DFT results

Ag4AlGa3Te8 in P1 by DFT-PBEsol → electron effective mass 0.07 electron masses
Nb18AlB35 in R3m by DFT-PBEsol → density of states within about 0.4 eV of the Fermi level 0.337 states/eV per atom
hexagonal intermetallic Nb$_{2}$Mn$_{3}$Al(10$\bar{1}$0) surface in P6$_{3}$/mmc, film thickness 4.2 Å by DFT-PBEsol → surface energy 3.19 J/m²
monoclinic intermetallic CaAu$_{6}$Zn$_{6}$ in C2/m, neutral zinc vacancy defect (VZn) (site 2 of 2), 26 atoms/cell by hybrid DFT (HSE06) → density of states within about 0.4 eV of the Fermi level 0.264 states/eV per atom